Computed values

TaWMo (Fmm2) (-3% uniaxial strain along [100]) was studied in PBE, where its maximum distance from Mo to its first-shell neighbors equals 2.792 Å and its ⟨ε⊥⟩ equals 0.929 %.
ordered W0.5Mo0.5N (P-3m1) ([0001] axis strained by +3%, remaining dimensions unchanged) was studied in rSCAN, where its electronic density of states near the Fermi level (within about 0.2 eV) equals 0.472 states/eV per atom and its mean Fermi velocity ⟨vF⟩ equals 7.118 10⁵ m/s.
Co3Zr3GeSi2 (P-62m) was studied in WC (remark: doubtful: it includes the strain energy of another functional's geometry), where its formation energy from the elements equals -0.8 eV/atom.
NiFe2Co (Cmmm) was studied in EAM (force field), where its incompressibility equals 141 GPa.